{"formula": "clean W(110)", "case": "Hf atom (bonded to 4 Br, and to W of the surface) of intact adsorbed HfBr4, coverage = 0.88/nm2", "xc": "r²SCAN+rVV10", "remark": "at best metastable, as a reacted form is lower", "shortest bond length Hf-Br [Å]": 2.65, "longest bond length Hf-Br [Å]": 2.71, "bond length Hf-W (to the surface) [Å]": 2.53, "height above the adsorbate-free surface's top heavy atom [Å]": 2.3}